Computed values

DFT (r2SCAN) predicts that Co4Pd3Ni3 [P3m1] (+2% uniaxial strain along [11-20], other dimensions held) has a D(E) averaged from about 0.2 eV below to about 0.2 eV above EF of 1.032 states/eV per atom, a spin polarization P close to the Fermi level of -72.60 % and a maximum spin magnetic moment on a single atom of 2.081 Bohr magnetons.
DFT (PBEsol) gives LaCuInGa2 [Imm2] a D(E) averaged from about 0.2 eV below to about 0.2 eV above EF of 0.286 states/eV per atom.